1. amorphous La0.7Al0.3O1.5 on SiGe: r2SCAN with hybrid band edges (remark: a learned potential made the glass; this method failed its lab check) electron barrier 2.36 eV, hole barrier 2.265 eV
2. Ta0.9Al0.1O2.4 on top of GaN: dielectric-dependent PBE0 (remark: a learned potential made the glass) calculated insulator gap 5.748 eV
3. La0.5Bi0.5Al0.5Lu0.5O3/LaGaO3 heterostructure on SrTiO3(001): a dielectric-dependent hybrid+SOC (remark: this method failed a lab check: barrier for electrons) electron barrier from the first layer into the second 1.110 eV
4. TiO2(112) [I4_1/amd] with a Zr5Al3C(10-10) [P6_3/mcm] overlayer: r2SCAN+rVV10 with HSE06 band edges (remark: this method failed a lab check: a barrier's change between two metals on one substrate) electron barrier 0.18 eV, hole barrier 3.41 eV
5. BaTe(100) [Fm-3m] with a Th(100) [Fm-3m] overlayer: r2SCAN+rVV10 with HSE06 band edges (remark: this method failed a lab check: a barrier's change between two metals on one substrate) electron barrier 0.05 eV, hole barrier 2.00 eV
6. LaPt5 deposited on CdZnTe2(001): r2SCAN with HSE06 band edges (remark: this method failed its lab check) electron barrier 0.59 eV, hole barrier 0.89 eV
7. Ni2P on AlN(10-10): DFT (r2SCAN) interface energy 1.99 J/m²
8. Ti0.6Ba0.4O1.6 on top of 4H-SiC: dielectric-dependent PBE0 (remark: a learned potential made the glass) calculated insulator gap 5.711 eV
9. TaB2(10-12) [P6/mmm]/Ba2PdF6(100) [Cmce] junction: r2SCAN+rVV10 (remark: this method failed a lab check: work of separation) work of separation 1.97 J/m²
10. Si3N4(11-20) [P6_3/m]/BaSiO3(001) [P2_12_12_1] junction: r2SCAN+rVV10 work of separation 1.94 J/m², shortest distance across 1.68 Å, interface dipole 2.60 eV
11. P6/mmm BaAg5(10-10) on Pbca PdS2(001): r2SCAN+rVV10 with HSE06 band edges (remark: this method failed a lab check: a barrier's change between two metals on one substrate) electron barrier 0.27 eV, hole barrier 0.63 eV
12. Ir4Si5(001) [P2_1/m]/InSe(0001) [R3m] junction: r2SCAN+rVV10 shortest distance across 2.39 Å, interface dipole 0.08 eV
13. YRh5 deposited on Si(100): DFT (r2SCAN) interface energy -2.96 J/m²
14. crystalline OsRu/ZrO2 interface: r2SCAN with HSE06 band edges (remark: a learned potential made the glass; doubtful) hole barrier 3.363 eV
15. ZrSi2 deposited on AlGaN2(0001): r2SCAN with HSE06 band edges (remark: this method failed its lab check) electron barrier 0.95 eV, hole barrier 3.24 eV
16. Y3Ge5 on 6H-SiC(000-1): r2SCAN with HSE06 band edges (remark: this method failed its lab check) electron barrier 2.48 eV, hole barrier 0.43 eV
17. ZrxSi1−xO2 (x = 0.6) on top of 1L WSe2: r2SCAN with hybrid band edges (remark: a learned potential made the glass; this method failed its lab check) electron barrier 1.179 eV, hole barrier 3.785 eV
18. Al0.8Ga0.2O1.5 on top of 1L MoSe2: dielectric-dependent PBE0 (remark: a learned potential made the glass; this method failed its lab check) calculated insulator gap 6.601 eV
19. Rb2S(111) [Fm-3m]/BaTiO3(100) [Amm2] junction: r2SCAN+rVV10 work of separation 0.83 J/m², shortest distance across 2.37 Å, interface dipole -2.51 eV
20. P in place of Ge or Si at the interface of Ge on Si(001), 1.69×10¹⁴ per cm²: DFT (r2SCAN) energy relative to the main interface site (in place of Ge, in the interior of Ge) 0.31 eV
21. LiO(10-10) [P6_3/mmc]/BaTe2(100) [I4/mcm] junction: r2SCAN+rVV10 work of separation 0.29 J/m², shortest distance across 2.84 Å, interface dipole -0.53 eV
22. WC(10-10) [P-6m2]/LaPd3(110) [Pm-3m] junction: r2SCAN+rVV10 work of separation 3.67 J/m², shortest distance across 1.97 Å, contact potential 1.26 eV
23. Ni(001) on Ta2O5(110) (B-type pentoxide structure): r2SCAN+rVV10 spacing 1.92 Å
24. oxygen interstitial at the PtSi(001)/Si(001) interface, 2D concentration of 0.84×10¹⁴ atoms per cm²: hybrid DFT (HSE06) (remark: another sort of site lies lower; an idealized interface; the same calculation in r2SCAN failed its lab check) energy relative to the main interface site (as an interstitial, in the interior of Si) 1.11 eV, energy relative to the main interface site (as an interstitial, in the interface) 0.00 eV, energy relative to the main interface site (as an interstitial, in the interior of PtSi) 2.87 eV